Simulation summary

HSE06 predicts that a film with its surfaces parallel to the (11-20) planes of TiTaZnC (thickness t ≈ 9 Å (ordered-cell indices), Hf substitution at the outermost Ti sites) has a density of states within about 0.2 eV of the Fermi level of 0.363 states/eV per atom.